Computed values

r2SCAN+D4 predicts that AlI7Te (Pc) has a ΔE for I(s) release of 0.18 eV atom⁻¹.
r2SCAN+D4 gives ITeY (Pmmn) a ΔE for I(s) release of 1.72 eV atom⁻¹.